At the DFT (r2SCAN) level, the recoil ejection of O from the surface of initially bare cubic TaN(100), then modified (added O: 7.8 per nm²) (kick along the outward normal to the O atom, which has 2 O-Ta bonds to the surface and is outermost, 0.77 nm² cell at 0 K) shows an average O-Ta bond length to the surface before the kick of 1.94 Å, a Bader charge on the kicked O atom before the kick of -1.18 e and a mean partial charge from Bader analysis on the tantalum attached to it before momentum transfer of 2.58 e.